DFT results

NbCo4Cu (F-43m), neutral Co-on-Cu antisite, 24-atom cell, from the pure elements | r2SCAN+rVV10 | formation energy: -0.07 eV
tetragonal MnGaGe (I4/mmm, No. 139), neutral manganese interstitial (Mn_{i}), relative to the pure elements, supercell of 30 atoms | r2SCAN+rVV10 (remark: doubtful: it includes the strain energy of another functional's geometry) | formation energy: 0.29 eV
cubic Fe15Pd (Pm-3m, No. 221), neutral iron vacancy (V_{Fe}) (site 4 of 4), 32-atom host supercell, Fe-rich regime | PET-OMat-S (machine-learned potential) | formation energy: 2.02 eV
Ba3Ir4Ge16 (Fmmm), neutral Ge vacancy (site 1 of 4), 46-atom cell, from the pure elements | r²SCAN | formation energy: 0.58 eV
Sn8Ge2S9Se (P1), neutral S vacancy (site 9 of 9), 40-atom cell, from the pure elements | GGA-PBEsol | formation energy: 2.21 eV
tetragonal BaMg2InGa (I4mm, No. 107), neutral carbon interstitial (C_{i}), relative to the pure elements, supercell of 25 atoms | r²SCAN | formation energy: 1.89 eV
hexagonal Al3AsSb2 (P63mc, No. 186), neutral antisite aluminum on the arsenic sublattice (Al_{As}), relative to the pure elements, supercell of 48 atoms | r²SCAN | formation energy: 3.32 eV
triclinic Ge8SSe6Te (P1, No. 1), neutral selenium vacancy (V_{Se}) (site 1 of 6), relative to the pure elements, supercell of 32 atoms | LDA (remark: doubtful: it includes the strain energy of another functional's geometry) | formation energy: 2.28 eV
orthorhombic Ga6PAs3Sb2 (C222, No. 21), neutral oxygen interstitial (O_{i}), relative to the pure elements, supercell of 24 atoms | HSE (remark: doubtful: it includes the strain energy of another functional's geometry) | formation energy: -1.55 eV
orthorhombic potassium aurate (Cmcm, No. 63), neutral lithium interstitial (Li_{i}), relative to the pure elements, supercell of 48 atoms | SevenNet-l3i5 (machine-learned potential) | formation energy: -1.47 eV
triclinic La6As2P3Se (P-1, No. 2), neutral phosphorus vacancy (V_{P}) (site 1 of 2), relative to the pure elements, supercell of 36 atoms | HSE (remark: doubtful: it includes the strain energy of another functional's geometry) | formation energy: 4.07 eV
orthorhombic Au13Cu3 (Amm2, No. 38), neutral gold vacancy (V_{Au}) (site 6 of 7), 32-atom host supercell, Cu-rich regime | r²SCAN | formation energy: 0.56 eV
trigonal CsMnCrF6 (P312, No. 149), neutral chromium interstitial (Cr_{i}), relative to the pure elements, supercell of 27 atoms | GGA-PBEsol | formation energy: 3.41 eV
orthorhombic MoIrSi (Pnma, No. 62), neutral silicon vacancy (V_{Si}), relative to the pure elements, supercell of 24 atoms | HSE (remark: doubtful: it includes the strain energy of another functional's geometry) | formation energy: 3.47 eV
rhombohedral Ta3WC3 (R3m, No. 160), neutral tungsten interstitial (W_{i}), relative to the pure elements, supercell of 28 atoms | r²SCAN (remark: doubtful) | formation energy: 9.68 eV
orthorhombic Ir3Ni5 (Cmmm, No. 65), neutral nickel vacancy (V_{Ni}) (site 2 of 3), 32-atom host supercell, Ni-rich regime | SevenNet-l3i5 (machine-learned potential) | formation energy: 1.46 eV